First-principles data

bare cubic TaN(100), distorted, reaction BH3 → BH2* + H* (dissociative adsorption), 1.54 nm² cell by r2SCAN+rVV10 (remark: its electronic state is in doubt; the ideal slab's distortion is peculiar to this cell) -> d(B–H) at the TS (bond cleaved) 1.94 angstrom, lower bound on the magnitude of the imaginary frequency at the transition state 391 cm^-1